{"formula": "TlLa2VMo2O12", "sg": "P-1", "xc": "r2SCAN meta-GGA", "ΔEf [eV atom⁻¹]": -2.72}